Simulation summary

HSE06+D3(BJ) run on Nb₂Pt₃S₈Se₂ (P3̄m1), neutral platinum vacancy (V_{Pt}) (next to 6 Se), 45-atom cell, from the pure elements (remark: doubtful: it includes the strain energy of another functional's geometry) finished: ΔEf = 3.0 eV
PBEsol run on CaN₂Sn (R3̄m) finished: B0 = 153 GPa
optB88-vdW run on Au₂Nb₃ (I4/mmm), arsenic dopant on a gold site (As_{Au}), 1 in 10 (remark: doubtful: it includes the strain energy of another functional's geometry) finished: substitutional energy = 0.2 eV
r2SCAN+D3(BJ) run on CdZn2Se3 (Cc), I substituting for Se (site 3 of 3), 1 in 18 finished: calculated largest spacing between adjacent energy levels near the Fermi level = 1.431 eV, calculated E_LUMO − E_HOMO = 0.000 eV